{"formula": "4H-silicon carbide", "case": "As_Si-Cl_C pair, 4H polytype, charge +1, spin 1/2, on the hexagonal site of C and the hexagonal site of Si, about Cs symmetry, nucleus: C with 4 Si at 1.88 to 1.89 Å, 4.4 Å from the atom with the most spin", "xc": "hybrid DFT (HSE06)", "isotropic ¹³C hyperfine coupling constant [MHz]": 23.2, "dipolar part of the ¹³C hyperfine interaction, (A∥ − A_iso)/2 [MHz]": 1.40, "net unpaired spin inside the atomic Voronoi polyhedron [electrons]": 0.015, "local s-channel spin population (PAW-sphere projection) [electrons]": 0.003, "N_p↑ − N_p↓ in the atom's PAW sphere [electrons]": 0.007}